formula  space group  method  volume per atom [A^3/atom]
Cu3P11  Cm  r²SCAN  18.0